First-principles data

DFT (PBE) predicts that a (010)-oriented surface of Ni1 Pt1 Si2 (space group Pmn21) (10.8 Å thick layer) has a work function of 4.87 eV.

PBEsol+SOC predicts that a two-dimensional crystal of Mo1 Se1 Ta1 Te3 (remark: doubtful) has a work function of 5.06 eV.